First-principles data

N impurity replacing O at the 180° DW on (010) in the polar o-phase (Pca2_1) of HfO2, with the tetragonal pattern reversed and the polar layers in register, which is locally Pbca, charge -1, defect at (0.25, 0.25, 0.25) of the non-polar parent's cell, 4-fold O site, one defect per 53 Å² of wall, wall moving with oxygen staying in its cation tetrahedron; PBEsol on r²SCAN+rVV10 geometries (remark: not checked against measurements; uncorrected for its images' field, which can attract the wall); ΔE‡ of the domain-wall step through the defect, easier direction 2.100 eV; energy barrier for the domain wall to step through the defect in the harder direction 2.107 eV; Ea for domain-wall motion past the defect (overall, easy direction) 2.103 eV; Ea for domain-wall motion past the defect (overall, hard direction) 2.107 eV
substitutional Mg on the Al site at the 180° domain wall lying in the (11-20) plane of wurtzite AlN, the armchair inversion boundary, charge -1, one defect per 107 Å² of wall, wall moving held flat; r²SCAN+rVV10 (remark: not checked against measurements; uncorrected for its images' field, which can attract the wall); ΔE‡ of the domain-wall step through the defect, easier direction 1.932 eV; energy barrier for the domain wall to step through the defect in the harder direction 1.932 eV; Ea for domain-wall motion past the defect (overall, easy direction) 2.083 eV; Ea for domain-wall motion past the defect (overall, hard direction) 2.083 eV
Zr impurity replacing Hf at the 180° DW on (010) in the polar o-phase (Pca2_1) of HfO2, with the tetragonal pattern kept and the polar layers in register, at -1% biaxial strain across the polar axis, charge 0, defect at (0, 0, 0) of the non-polar parent's cell, one defect per 53 Å² of wall, wall moving with oxygen staying in its cation tetrahedron; r²SCAN+rVV10 (remark: not checked against measurements); ΔE‡ of the domain-wall step through the defect, easier direction 0.165 eV; energy barrier for the domain wall to step through the defect in the harder direction 0.205 eV; Ea for domain-wall motion past the defect (overall, easy direction) 0.247 eV; Ea for domain-wall motion past the defect (overall, hard direction) 0.252 eV; energy barrier for moving the defect-free domain wall over the same wall area 0.213 eV
(10-10) 180° domain wall decorated with a nitrogen vacancy in wurtzite AlN, the zigzag inversion boundary IDB*, at +2% biaxial strain across the polar axis, charge +1, one defect per 93 Å² of wall, wall moving held flat; r²SCAN on r²SCAN+rVV10 geometries (remark: not checked against measurements; uncorrected for its images' field, which can attract the wall); ΔE‡ of the domain-wall step through the defect, easier direction 2.205 eV; energy barrier for the domain wall to step through the defect in the harder direction 2.417 eV; Ea for domain-wall motion past the defect (overall, easy direction) 2.734 eV; Ea for domain-wall motion past the defect (overall, hard direction) 2.748 eV
Sc in place of Hf at the 180° domain wall on (010) in polar orthorhombic (Pca21) HfO2, with the tetragonal pattern reversed and the polar layers in register, which is locally Pbca, charge -1, defect at (0, 0, 0) of the non-polar parent's cell, one defect per 53 Å² of wall, wall moving with oxygen crossing the cation plane; LDA on r²SCAN+rVV10 geometries (remark: not checked against measurements; uncorrected for its images' field, which can attract the wall); ΔE‡ of the domain-wall step through the defect, easier direction 0.899 eV; energy barrier for the domain wall to step through the defect in the harder direction 0.908 eV; Ea for domain-wall motion past the defect (overall, easy direction) 0.899 eV; Ea for domain-wall motion past the defect (overall, hard direction) 0.908 eV
magnesium replacing aluminum paired with oxygen replacing nitrogen at the 180-degree domain wall on (21-30) in wurtzite AlN, an IDB* with a kink every 2½ cells, whose step moves those kinks, charge 0, defect at (0.333, 0.667, 0) and (0.333, 0.667, -0.5) of the non-polar parent's cell, one defect per 82 Å² of wall; PBEsol on r²SCAN+rVV10 geometries (remark: not checked against measurements); ΔE‡ of the domain-wall step through the defect, easier direction 0.463 eV; energy barrier for the domain wall to step through the defect in the harder direction 0.744 eV; Ea for domain-wall motion past the defect (overall, easy direction) 1.132 eV; Ea for domain-wall motion past the defect (overall, hard direction) 1.507 eV; energy barrier for moving the defect-free domain wall over the same wall area 0.940 eV
N impurity replacing O at the 180° DW on (100) in the polar o-phase (Pca2_1) of ZrO2, with the tetragonal pattern reversed and the polar layers in register, charge -1, defect at (0.25, 0.25, 0.25) of the non-polar parent's cell, 4-fold O site, one defect per 51 Å² of wall, wall moving with oxygen crossing the cation plane; r²SCAN+rVV10 (remark: not checked against measurements; uncorrected for its images' field, which can attract the wall); ΔE‡ of the domain-wall step through the defect, easier direction 0.039 eV; energy barrier for the domain wall to step through the defect in the harder direction 0.174 eV; Ea for domain-wall motion past the defect (overall, easy direction) 0.236 eV; Ea for domain-wall motion past the defect (overall, hard direction) 0.239 eV
substitutional Ti on the Al site at the 180° domain wall lying in the (11-20) plane of wurtzite AlN, the armchair inversion boundary, charge +1, one defect per 107 Å² of wall, wall moving held flat; LDA on r²SCAN+rVV10 geometries (remark: not checked against measurements; uncorrected for its images' field, which can attract the wall); ΔE‡ of the domain-wall step through the defect, easier direction 1.714 eV; energy barrier for the domain wall to step through the defect in the harder direction 1.715 eV; Ea for domain-wall motion past the defect (overall, easy direction) 2.044 eV; Ea for domain-wall motion past the defect (overall, hard direction) 2.045 eV